Calculated properties

According to r2SCAN, cubic SnW3 (#223) has a formation energy of 0.39 eV/atom.